Simulation summary

compound & space group & system & method & remark & result \\
\hline
AgAu4Mn & P4/mmm, no. 123 & (110) surface plane, slab thickness = 9.5 Å & DFT (PBEsol) & not the ground state & magnetic moment 0.7 μB per atom \\
GeTi & Cmcm, no. 63 & (001) surface plane, slab thickness = 9.2 Å & DFT (PBEsol) & - & surface energy 1.7 J/m² \\